{"formula": "interfacial N-vacancy–F complex in the coherently strained Al0.25Ga0.75N/GaN(0001) heterostructure", "case": "1.0 Å into the Al0.25Ga0.75N from interface 1, the Ga face, (0001), of GaN against Al0.25Ga0.75N", "xc": "r²SCAN", "remark": "one site in one model; not checked against measurements", "binding energy (positive if bound) relative to interstitial F 4.5 Å into the Al0.25Ga0.75N (Fermi level at the VBM of GaN) [eV]": 6.56, "binding energy (positive if bound) relative to interstitial F 4.5 Å into the Al0.25Ga0.75N (Fermi level at mid-gap of GaN) [eV]": 4.20, "binding energy (positive if bound) relative to interstitial F 4.5 Å into the Al0.25Ga0.75N (Fermi level at the CBM of GaN) [eV]": 2.24}